Task: estimate the GGA-PBEsol result for a neutral vacancy on the chromium sublattice in Tl$_{2}$Cr$_{2}$PbO$_{8}$ (R-3m, rhombohedral) (26-atom supercell, elemental reference states).
Answer: formation energy 10.3 eV

Task: estimate the PET-OMat-S (machine-learned potential) result for Pb10Mg2Te3Se6S3 (I4/mmm).
Answer: E$_{f}$ -0.6 eV/atom

Task: estimate the HSEsol result for the (100) facet of BeCd$_{3}$Te$_{4}$ (I-42m, tetragonal) (12.5-Å-thick slab).
Answer: electron affinity χ 4.5 eV

Task: estimate the PET-OMat-S (machine-learned potential) result for HfZrNi2Ge2 (Pmn21).
Answer: bulk elastic modulus 150 GPa